DFT results

crystal & symmetry & case & method & remark & average phonon-defect scattering rate at 0.5 THz [ns⁻¹] & average phonon-defect scattering rate at 1 THz [ns⁻¹] & average phonon-defect scattering rate at 1.5 THz [ns⁻¹] & average phonon-defect scattering rate at 2 THz [ns⁻¹] & average phonon-defect scattering rate at 3 THz [ns⁻¹] & average phonon-defect scattering rate at 4 THz [ns⁻¹] \\
\hline
indium gallium zinc oxide (ZnInGaO$_4$) & R3m & strontium incorporated on the zinc sublattice, ordered structure, neutral charge state, defect concentration 1×10²⁰ cm⁻³ & r²SCAN + T-matrix and Boltzmann transport & this method missed its lab check; the real, disordered material conducts heat much less well & 0.22 & 5.4 & 84 & 190 & 68 & 44 \\